At the r2SCAN+U+rVV10 level, RbCoAsCl6 (C2) shows a first-neighbor distance r(Co–Cl) of 2.45 Å, a first-neighbor distance r(As–Cl) of 2.50 Å and a first-neighbor distance r(Rb–Cl) of 3.23 Å.
At the r2SCAN meta-GGA level, BNa3O7SiSn (P2_1/m, no. 11) shows a first-neighbor distance r(B–O) of 1.33 Å, a first-neighbor distance r(Si–O) of 1.62 Å, a first-neighbor distance r(Sn–O) of 2.03 Å and a first-neighbor distance r(Na–O) of 2.21 Å.
According to r2SCAN meta-GGA, Ba2InO6Ru (Fm-3m, no. 225) has a first-neighbor distance r(Ru–O) of 1.96 Å, a first-neighbor distance r(In–O) of 2.15 Å and a first-neighbor distance r(Ba–O) of 2.91 Å.
At the r2SCAN+rVV10 level, Ag2Se5Sr2U (C2/m, no. 12) shows a first-neighbor distance r(Ag–Se) of 2.62 Å, a first-neighbor distance r(U–Se) of 2.80 Å and a first-neighbor distance r(Sr–Se) of 3.11 Å.
At the r2SCAN+rVV10 level, BaCaEuSb2 (Cmc2_1, no. 36) shows a first-neighbor distance r(Ca–Sb) of 3.01 Å, a first-neighbor distance r(Eu–Sb) of 3.35 Å and a first-neighbor distance r(Ba–Sb) of 3.60 Å.
At the r2SCAN+U level, Tl2NiVF6 (Fm-3m) shows a first-neighbor distance r(Ni–F) of 2.03 Å, a first-neighbor distance r(V–F) of 2.11 Å and a first-neighbor distance r(Tl–F) of 2.93 Å.
According to r2SCAN+rVV10, H10O8S (P-42_1c, no. 114) has a first-neighbor distance r(H–O) of 0.99 Å and a first-neighbor distance r(S–O) of 1.48 Å.
According to r2SCAN meta-GGA, AgCu4 (Pmmn, no. 59) has a Cu–Cu nearest-neighbor distance of 2.48 Å and a first-neighbor distance r(Cu–Ag) of 2.68 Å.
At the r2SCAN meta-GGA level, Ca3MgZn3 (P2_1/m, no. 11) shows a Zn–Zn nearest-neighbor distance of 2.57 Å, a first-neighbor distance r(Mg–Zn) of 2.74 Å and a first-neighbor distance r(Ca–Zn) of 3.04 Å.
According to r2SCAN meta-GGA, silicon disulfide (I2_12_12_1, no. 24) has a first-neighbor distance r(Si–S) of 2.14 Å.
At the r2SCAN meta-GGA level, LaMg2In2 (P4/nmm) shows a first-neighbor distance r(Mg–In) of 2.70 Å and a first-neighbor distance r(La–Mg) of 3.54 Å.
According to r2SCAN meta-GGA, Ga9Ni4Sc11 (Cmmm, no. 65) has a first-neighbor distance r(Sc–Ni) of 2.53 Å, a first-neighbor distance r(Ni–Ga) of 2.66 Å and a first-neighbor distance r(Sc–Ga) of 2.84 Å.
According to r2SCAN meta-GGA, CeNSbZn (P4/nmm, no. 129) has a first-neighbor distance r(Ce–N) of 2.31 Å and a first-neighbor distance r(Zn–Sb) of 2.71 Å.
At the r2SCAN meta-GGA level, Fe2Ni9Ag (P4/mmm) shows a first-neighbor distance r(Fe–Ni) of 2.44 Å, a Ni–Ni nearest-neighbor distance of 2.47 Å and a first-neighbor distance r(Ni–Ag) of 2.52 Å.
At the r2SCAN meta-GGA level, Ca4IrSn8 (Pmm2, no. 25) shows a first-neighbor distance r(Ir–Sn) of 2.57 Å, a Sn–Sn nearest-neighbor distance of 2.92 Å and a first-neighbor distance r(Ca–Sn) of 3.19 Å.
At the r2SCAN+rVV10 level, Zn2Sn2SbAs3 (C2) shows a first-neighbor distance r(Zn–As) of 2.45 Å, a first-neighbor distance r(Zn–Sb) of 2.61 Å and a first-neighbor distance r(Sn–As) of 2.62 Å.
According to r2SCAN+rVV10, NaAcCu2Sb2 (P-3m1) has a first-neighbor distance r(Cu–Sb) of 2.59 Å, a first-neighbor distance r(Na–Cu) of 3.25 Å and a first-neighbor distance r(Ac–Sb) of 3.39 Å.
According to r2SCAN meta-GGA, lithium dysprosium tetraphosphate (C2/c, no. 15) has a first-neighbor distance r(P–O) of 1.49 Å, a first-neighbor distance r(Li–O) of 1.96 Å and a first-neighbor distance r(Dy–O) of 2.28 Å.
At the r2SCAN meta-GGA level, IrPt5Zn6 (P2/m, no. 10) shows a first-neighbor distance r(Ir–Zn) of 2.62 Å and a first-neighbor distance r(Pt–Zn) of 2.64 Å.
According to r2SCAN meta-GGA, Tl2Mn2InS6 (C2/m) has a first-neighbor distance r(Mn–S) of 2.41 Å, a first-neighbor distance r(In–S) of 2.62 Å and a first-neighbor distance r(Tl–S) of 3.13 Å.
At the r2SCAN meta-GGA level, F7GeRb3 (P4/mbm, no. 127) shows a first-neighbor distance r(Ge–F) of 1.80 Å and a first-neighbor distance r(Rb–F) of 2.78 Å.
According to r2SCAN meta-GGA, ordered HfCoIrIn0.5Ga0.5 (P-4m2, no. 115) has a first-neighbor distance r(Hf–Co) of 2.69 Å, a first-neighbor distance r(Hf–Ir) of 2.69 Å, a first-neighbor distance r(Ir–Ga) of 2.69 Å and a first-neighbor distance r(Co–In) of 2.76 Å.
According to r2SCAN meta-GGA, As4ScY3 (P2/c, no. 13) has a first-neighbor distance r(Sc–As) of 2.80 Å and a first-neighbor distance r(Y–As) of 2.86 Å.
At the r2SCAN+U level, FMn4O7 (Pc, no. 7) shows a first-neighbor distance r(Mn–O) of 1.83 Å and a first-neighbor distance r(Mn–F) of 1.98 Å.
At the r2SCAN meta-GGA level, Ag7Al2Au2 (C2/m, no. 12) shows a first-neighbor distance r(Ag–Al) of 2.65 Å, a first-neighbor distance r(Au–Al) of 2.66 Å and an Ag–Ag nearest-neighbor distance of 2.83 Å.
According to r2SCAN+rVV10, Fr2TeSe8 (P-1) has a Se–Se nearest-neighbor distance of 2.33 Å, a first-neighbor distance r(Te–Se) of 2.81 Å and a first-neighbor distance r(Fr–Se) of 3.59 Å.
According to r2SCAN+rVV10, C17H16O5 (P-1) has a first-neighbor distance r(C–H) of 1.08 Å, a first-neighbor distance r(C–O) of 1.22 Å and a C–C nearest-neighbor distance of 1.35 Å.
At the r2SCAN meta-GGA level, Sc2MnCuC (P4/mmm) shows a first-neighbor distance r(Mn–C) of 1.92 Å, a first-neighbor distance r(Sc–C) of 2.25 Å and a first-neighbor distance r(Sc–Cu) of 2.96 Å.
According to r2SCAN meta-GGA, Li3Pm2DySe6 (C2/m) has a first-neighbor distance r(Li–Se) of 2.83 Å, a first-neighbor distance r(Dy–Se) of 2.86 Å and a first-neighbor distance r(Pm–Se) of 2.93 Å.
According to r2SCAN meta-GGA, BiCs4O12Pa3 (Im-3m, no. 229) has a first-neighbor distance r(Bi–O) of 2.18 Å, a first-neighbor distance r(Pa–O) of 2.20 Å and a first-neighbor distance r(Cs–O) of 3.11 Å.
At the r2SCAN meta-GGA level, Ga3Mg2Mn (Cmcm, no. 63) shows a first-neighbor distance r(Mn–Ga) of 2.54 Å and a first-neighbor distance r(Mg–Ga) of 2.91 Å.
At the r2SCAN+rVV10 level, Li3Sc2Te6Y (C2/m, no. 12) shows a first-neighbor distance r(Li–Te) of 2.93 Å, a first-neighbor distance r(Sc–Te) of 2.94 Å and a first-neighbor distance r(Y–Te) of 3.05 Å.